- BaCuGa2 [Cmcm], (001) surface, 14.2 Å film: HSE06 (remark: doubtful: it includes the strain energy of another functional's geometry) E_surf 0.83 J m-2
- NSc2Sn2Ti2 [I4/mmm], (001)-oriented surface, t_film = 14.7 Å: LDA (remark: doubtful: it includes the strain energy of another functional's geometry) E_surf 0.82 J m-2